Calculated properties

Formula; Symmetry; System; Theory; Remark; Result
monoclinic C6H6N2OS2; P21; at p = 1 GPa; SevenNet-0+D3(BJ) (machine-learned potential); doubtful: it relaxed to a cell whose proportions differ from the given one's by over 8%; lowest optical phonon at the zone centre (negative if imaginary) 61.89 cm⁻¹
CaSnO2; Pmmn; -; rev-vdW-DF2; -; theoretical smallest direct gap 0.815 eV